At the DFT-PBEsol level, Hf$_{2}$ZrGeO$_{8}$ (space group P2/m) (-1.5% biaxial strain in the (001) plane) shows a hole conductivity effective mass (directional harmonic mean) of 1.997 m_0, an E(ε) − E(0) of 5.187 meV atom⁻¹ and an average in-plane stress (tensile positive) of -4.531 GPa.

At the DFT-PBEsol level, KMnH$_{3}$ (space group Pm-3m) (remark: doubtful) shows a hole conductivity effective mass (directional harmonic mean) of 0.715 m_0.

According to DFT-PBE, GaAl$_{3}$O$_{6}$ (space group R3) (+3.6% shear strain between [11-20] and [0001]) (remark: doubtful) has a hole conductivity effective mass (directional harmonic mean) of 1.773 m_0.

At the RPBE level, HfZrTi$_{2}$O$_{8}$ (space group Pm) (remark: doubtful) shows a hole conductivity effective mass (directional harmonic mean) of 2.696 m_0.

According to DFT-PBE, MgZnAl$_{4}$O$_{8}$ (space group F-43m) (at 5 GPa) (remark: doubtful) has a hole conductivity effective mass (directional harmonic mean) of 1.087 m_0.

At the DFT-PBEsol level, SnTiSi$_{2}$O$_{8}$ (space group I-4m2) shows a hole conductivity effective mass (directional harmonic mean) of 1.927 m_0, a Hill shear modulus of 96.97 GPa, a Hill-averaged Young's modulus of 253.8 GPa, an elastic modulus C$_{11}$ of 390.7 GPa and an elastic modulus C$_{12}$ of 82.15 GPa.

According to DFT-PBEsol, Mg2ZnHgSTe3 (space group Pmm2) has a hole conductivity effective mass (directional harmonic mean) of 0.504 m_0.

At the DFT (r2SCAN) level, elpasolite-type Cs$_{2}$AgInF$_{6}$ (remark: doubtful) shows a hole conductivity effective mass (directional harmonic mean) of 2.171 m_0.

According to DFT (LDA), ScPb$_{2}$SbO$_{6}$ (space group Imm2) has a hole conductivity effective mass (directional harmonic mean) of 0.669 m_0.

According to rev-vdW-DF2, ScAlBN$_{3}$ (space group P3m1) has a hole conductivity effective mass (directional harmonic mean) of 2.803 m_0.

At the DFT-PBEsol level, CsLuHf$_{2}$O$_{6}$ (space group Pmm2) shows a hole conductivity effective mass (directional harmonic mean) of 1.248 m_0.

According to DFT-PBE, Ba$_{2}$ScTaO$_{6}$ (space group Pmm2) (+3% uniaxial strain along [100]) (remark: doubtful) has a hole conductivity effective mass (directional harmonic mean) of 1.638 m_0.

According to DFT (LDA), MgZnO$_{2}$ (space group C2/m) (-3.6% uniaxial strain along [100], other dimensions held) (remark: doubtful) has a hole conductivity effective mass (directional harmonic mean) of 0.927 m_0.

According to DFT-PBEsol, Al$_{2}$InGa$_{3}$As$_{6}$ (space group P31m) (+0.8% biaxial strain in the (0001) plane) has a hole conductivity effective mass (directional harmonic mean) of 0.097 m_0, an E(ε) − E(0) of 1.417 meV atom⁻¹ and an average in-plane stress (tensile positive) of 1.188 GPa.

At the DFT-PBE level, SrSnO$_{2}$ (space group R3m) shows a hole conductivity effective mass (directional harmonic mean) of 1.375 m_0.

According to DFT (r2SCAN), Li2SiO3 (space group Cmc21) has a hole conductivity effective mass (directional harmonic mean) of 2.311 m_0.

At the r2SCAN+rVV10 level, IGZO (space group R3m) shows a hole conductivity effective mass (directional harmonic mean) of 1.190 m_0.

At the PBEsol+D3 level, SnGe3O8 (space group Cmmm) (-4.5% uniaxial strain along [001]) shows a hole conductivity effective mass (directional harmonic mean) of 1.423 m_0.

Experimentally, unstrained PbSe (halite, Fm-3m) has a hole mass of 0.34 m_e. According to DFT-PBE, clausthalite (lead selenide) (+2% biaxial strain in the (111) plane) (remark: doubtful: the gap is so narrow that the bands may be inverted) has a hole conductivity effective mass (directional harmonic mean) of 0.141 m_0.

According to DFT-PBE, Sr$_{2}$CaZr$_{2}$O$_{7}$ (space group I4mm) has a hole conductivity effective mass (directional harmonic mean) of 1.407 m_0.

At the DFT-PBE level, MgCdGe2O6 (space group R3) shows a hole conductivity effective mass (directional harmonic mean) of 2.337 m_0.

According to optB88-vdW, GeBi$_{3}$SbS$_{7}$ (space group P3m1) has a hole conductivity effective mass (directional harmonic mean) of 0.457 m_0.

According to DFT-PBEsol, cubic perovskite lead metastannate (remark: doubtful) has a hole conductivity effective mass (directional harmonic mean) of 1.408 m_0.

According to AM05, LuYAl2O6 (space group P4/mmm) has a hole conductivity effective mass (directional harmonic mean) of 0.728 m_0.

According to DFT-PBE, CdZnSSe (space group Pmm2) (at 0.5 GPa) has a hole conductivity effective mass (directional harmonic mean) of 0.263 m_0.

According to DFT-PBEsol, SrAlSnH (space group P3m1) has a hole conductivity effective mass (directional harmonic mean) of 0.860 m_0, a Hill shear modulus of 33.66 GPa, a Hill-averaged Young's modulus of 80.59 GPa, an elastic modulus C$_{11}$ of 119.4 GPa and an elastic modulus C$_{12}$ of 33.29 GPa.

At the rev-vdW-DF2 level, InGa$_{3}$Se$_{3}$S (space group P3m1) (at 3 GPa) shows a hole conductivity effective mass (directional harmonic mean) of 0.153 m_0.

At the DFT-PBEsol level, LiTaO3 (space group R-3c) (at 4 GPa) (remark: doubtful) shows a hole conductivity effective mass (directional harmonic mean) of 0.737 m_0.

According to DFT-PBE, a two-dimensional structure of HfSnSeS$_{3}$ (-0.8% uniaxial strain in its plane, at right angles to a shortest lattice vector) (remark: doubtful: the gap is so narrow that the bands may be inverted) has a hole conductivity effective mass (directional harmonic mean) of 0.399 m_0.

Experimentally, Fe2O3 (R-3c) has an ordered moment of 5 μB (α, corundum, for Fe). At the DFT (r2SCAN) level, alpha-ferric oxide (remark: doubtful: the run may have ended in a false, metastable or unconverged electronic or spin state) shows a hole conductivity effective mass (directional harmonic mean) of 1.555 m_0 and a largest on-site spin moment of 4.000 μB.

At the DFT (r2SCAN) level, Ta$_{3}$NbN$_{4}$O$_{4}$ (space group Cm) (remark: doubtful) shows a hole conductivity effective mass (directional harmonic mean) of 1.208 m_0.

According to DFT-PBE, Pb$_{3}$CdSe$_{4}$ (space group C2/m) (+1.5% biaxial strain in the (100) plane) (remark: doubtful) has a hole conductivity effective mass (directional harmonic mean) of 0.241 m_0.